[HISS] Ti2Rh4SiGe [No. 65]: volume per atom = 13.5 Å^3/atom
[r2SCAN] AgInGa4Te3SSe4 [No. 8] (remark: doubtful): directionally averaged hole effective mass (harmonic mean) = 0.679 m₀
[r2SCAN] BaAlZn2 [No. 225]: volume per atom = 23.4 Å^3/atom
[PBE0] BaAgSb [P63/mmc] (remark: doubtful: the step to a band edge, which was taken from another method's bands, may not hold here): calculated smallest direct gap = 1.790 eV
[r2SCAN] CoNiW2As4 [No. 164]: mass density = 10.86 g/cm3, mean distance to the closest neighbouring atom = 2.421 angstrom, a-axis lattice constant = 3.456 angstrom, c-axis length = 11.60 angstrom, average nearest-neighbor distance at the 6-coordinate As site = 2.470 angstrom
[PBEsol] Ta2WN3 [No. 190]: E_f = -0.92 eV per atom
[r2SCAN] ScNi5 [No. 216]: mass density = 7.780 g/cm3, mean distance to the closest neighbouring atom = 2.459 angstrom, a-axis lattice constant = 6.611 angstrom, Ni-site bond distance averaged over the first neighbor shell = 2.510 angstrom
[rev-vdW-DF2] Nb2Ta [No. 12], uniaxial strain ∥ [100]: +1%: volume per atom = 17.9 Å^3/atom
[r2SCAN] Sr2IrH5 [No. 107], uniaxial strain ∥ [001]: +3.6%: min. optical phonon freq. at Γ (imag. as negative) = 110.9 cm⁻¹
[r2SCAN] Y2Ge2O7 [P21/m]: avg. distance from Ge to its 4 NNs = 1.752 angstrom
[HSE06] Zr4CdGa [No. 97]: mean density of states in a window of roughly ±0.2 eV centred on EF = 0.649 states/eV per atom, modulus of rigidity (Hill average) = 45.66 GPa, Hill Young's modulus EH = 119.5 GPa, C11 = 162.9 GPa, C12 = 64.82 GPa, C13 = 85.49 GPa
[LDA] Hg2Be3S3Te2 [R3m]: mean density of states in a window of roughly ±0.2 eV centred on EF = 0.102 states/eV per atom
[MACE-MPA-0 (machine-learned potential)] Mg2InNbO6 [No. 146]: C44 = 66.24 GPa, polycrystalline Poisson's ratio ν (Hill average) = 0.295, speed of sound (longitudinal, polycrystalline) = 7.019 km s⁻¹, transverse sound velocity vt of the polycrystalline aggregate = 3.788 km s⁻¹, Debye temperature ΘD from the average sound velocity = 554.6 K
[PBEsol] calcium oxide, (111)-plane biaxial strain: +0.8%: min. optical phonon freq. at Γ (imag. as negative) = 264.0 cm⁻¹, ε∞ (isotropic average) = 3.850, direction-averaged n(0) = 1.962, double refraction (ne − no) = -0.006 [experiment: unstrained CaO (Fm-3m): electronic permittivity = 3.28 (square of refractive index); unstrained CaO (lime, cubic, Fm-3m): refractive index = 1.837 (at 589 nm)]
[rev-vdW-DF2] SrHg2Ge2 [I4/mmm]: mean density of states in a window of roughly ±0.2 eV centred on EF = 0.358 states/eV per atom
[HSE06] CsO4I [No. 216]: calculated electronic band gap = 4.77 eV